Simulation summary

Ru atom inserted into amorphous HfO2, charge +4, mean over cells' lowest sites / r²SCAN (remark: this method missed its lab check; a learned potential made the glass) / distance from Ru to its nearest neighbor 1.89 Å
Ir (iridium) (space group Fm-3m, cubic), substitutional Ru on the Ir site at the 1/2⟨110⟩ 60° dislocation, Burgers vector 1/2⟨110⟩, line along ⟨110⟩, glide plane (111), one defect per 8.1 Å of line / GGA-PBEsol / shortest interatomic distance to Ru at the core 2.6 Å / Loewdin partial charge of the ruthenium atom at the dislocation core 0.12 e / distance of the lowest-energy site from the dislocation core centre 5.6 Å / excess Voronoi volume of its most stable site in the clean dislocation core -3.2 %